With r2SCAN, we obtain for MgZrAg<sub>2</sub> intermetallic (P4/mmm) a spectral width of the hyperbolic regime of 0.00 eV and an average interband ε₂ between 800 and 2500 nm of 27.

With r2SCAN, we obtain for CaAu7Ga2Sn2 (Cmmm) a spectral width of the hyperbolic regime of 0.00 eV and an average interband ε₂ between 800 and 2500 nm of 65.

Calculations on LaRhIr intermetallic (Imma) with r2SCAN yield a spectral width of the hyperbolic regime of 0.00 eV and an average interband ε₂ between 800 and 2500 nm of 60.

Calculations on Ba<sub>2</sub>CaZn<sub>3</sub> intermetallic (Cmmm) with r2SCAN yield a spectral width of the hyperbolic regime of 0.00 eV and an average interband ε₂ between 800 and 2500 nm of 35.

Calculations on the nickel aluminum germanide Ni<sub>5</sub>Al<sub>2</sub>Ge (I4/mmm) with r2SCAN yield a spectral width of the hyperbolic regime of 0.00 eV and an average interband ε₂ between 800 and 2500 nm of 47.

Calculations on TaPtAl intermetallic (I4mm) with r2SCAN yield a spectral width of the hyperbolic regime of 0.00 eV and an average interband ε₂ between 800 and 2500 nm of 27.

With r2SCAN, we obtain for SrAg<sub>6</sub>Zn<sub>2</sub> intermetallic (P4/mmm) a spectral width of the hyperbolic regime of 0.00 eV and an average interband ε₂ between 800 and 2500 nm of 47.

With r2SCAN, we obtain for Ca<sub>4</sub>Pt<sub>2</sub>Cu intermetallic (R-3m) a spectral width of the hyperbolic regime of 0.00 eV and an average interband ε₂ between 800 and 2500 nm of 33.

With r2SCAN, we obtain for Cu3AgAl2 (C2/c) a spectral width of the hyperbolic regime of 0.00 eV and an average interband ε₂ between 800 and 2500 nm of 43.

Calculations on Au2Zn2Sn (P4/mbm) with r2SCAN yield a spectral width of the hyperbolic regime of 0.00 eV and an average interband ε₂ between 800 and 2500 nm of 64.

Calculations on BaMg<sub>11</sub> intermetallic (I4<sub>1</sub>/amd) with r2SCAN yield a spectral width of the hyperbolic regime of 0.00 eV and an average interband ε₂ between 800 and 2500 nm of 80.

Calculations on Sc<sub>5</sub>In<sub>3</sub> intermetallic (P6<sub>3</sub>/mcm) with r2SCAN yield a spectral width of the hyperbolic regime of 0.00 eV and an average interband ε₂ between 800 and 2500 nm of 34.

Calculations on YbCd(OH)<sub>2</sub>Br<sub>2</sub> (P3m1) with r²SCAN+rVV10 yield a spectral width of the hyperbolic regime of 0.00 eV and an average interband ε₂ between 800 and 2500 nm of 1.8.

With r2SCAN, we obtain for KAu<sub>3</sub>In<sub>4</sub> intermetallic (P4/mmm) a spectral width of the hyperbolic regime of 0.00 eV and an average interband ε₂ between 800 and 2500 nm of 38.

With r2SCAN, we obtain for TaNi<sub>6</sub>Al intermetallic (P4/mmm) a spectral width of the hyperbolic regime of 0.00 eV and an average interband ε₂ between 800 and 2500 nm of 42.

Calculations on Sr<sub>2</sub>AgIn<sub>2</sub> intermetallic (C2/m) with r2SCAN yield a spectral width of the hyperbolic regime of 0.00 eV and an average interband ε₂ between 800 and 2500 nm of 31.

With r2SCAN, we obtain for Nb<sub>2</sub>Pd<sub>9</sub>Pt intermetallic (P4/mmm) a spectral width of the hyperbolic regime of 0.00 eV and an average interband ε₂ between 800 and 2500 nm of 52.

Calculations on TiNi5Al2 (I4/mmm) with r2SCAN yield a spectral width of the hyperbolic regime of 0.00 eV and an average interband ε₂ between 800 and 2500 nm of 39.

Calculations on Y<sub>3</sub>Mg<sub>2</sub>Zr<sub>2</sub> intermetallic (Cmmm) with r2SCAN yield a spectral width of the hyperbolic regime of 0.00 eV and an average interband ε₂ between 800 and 2500 nm of 41.

With r2SCAN, we obtain for Rh<sub>5</sub>PtGa<sub>4</sub> intermetallic (P4/mmm) a spectral width of the hyperbolic regime of 0.00 eV and an average interband ε₂ between 800 and 2500 nm of 38.

With r2SCAN, we obtain for PtAuIn intermetallic (Pmc2<sub>1</sub>) a spectral width of the hyperbolic regime of 0.14 eV and an average interband ε₂ between 800 and 2500 nm of 13.

Calculations on Sr<sub>3</sub>Au<sub>2</sub> intermetallic (R-3) with r2SCAN yield a spectral width of the hyperbolic regime of 0.00 eV and an average interband ε₂ between 800 and 2500 nm of 32.

Calculations on Pd<sub>3</sub>Au<sub>7</sub> intermetallic (C2/m) with r2SCAN yield a spectral width of the hyperbolic regime of 0.00 eV and an average interband ε₂ between 800 and 2500 nm of 22.

With r2SCAN, we obtain for Zr<sub>4</sub>AlC<sub>2</sub>Bi (P-6m2) a spectral width of the hyperbolic regime of 0.00 eV and an average interband ε₂ between 800 and 2500 nm of 34.